Simulation summary

compound & symmetry & case & functional & remark & theoretical VBM–CBM gap [eV] \\
\hline
VPd & Pmma & -0.75% uniaxial strain along [100] & HSE12 & - & 0.0 \\
ScCN2F & Cmcm, no. 63 & - & HSE06 & - & 3.2 \\
Pd3Cu & Pmmm, no. 47 & - & PBEsol & - & 0.0 \\
Lu2PbI2 & R-3m, no. 166 & (0001)-plane biaxial strain: -2.25%, cell clamped out of plane & optB88-vdW & - & 0.0 \\
AlAgCu2 & P2/m, no. 10 & lattice parameters set to NiAgCu2 values & r²SCAN & - & 0.0 \\
RaAuSF & P4/nmm, no. 129 & - & WC & - & 0.2 \\
HfRuIrAl & F-43m, no. 216 & - & LDA & doubtful: the gap is so narrow that the bands may be crossed or inverted & 0.0 \\
SrCdO2 & P4/mmm, no. 123 & lattice parameters set to SrCaO2 values & r2SCAN+D3(BJ)-ATM & - & 0.5 \\
Hf2ZrCrN2 & Amm2, no. 38 & - & HSE06 & - & 0.0 \\
ZnSnPAs & R3m, no. 160 & - & HSE06 & - & 0.6 \\
ordered Sn0.5Si0.125Ge0.375 & P3m1, no. 156 & - & LDA & - & 0.0 \\
BaCa3Ge8 & R32 & -4.5% uniaxial strain along [0001] & LDA & - & 0.0 \\
ordered HgS0.4Se0.6 & R3m, no. 160 & lattice parameters set to Cd5S2Se3 values & PBEsol & - & 0.0 \\
CrRh & P4/mmm, no. 123 & - & HSE12 & - & 0.0 \\
ordered Sc0.75In0.25N & P4/mmm, no. 123 & - & HSE06 & - & 1.4 \\
CsNaMgSe2 & I-4m2 & - & HSE06 & - & 3.1 \\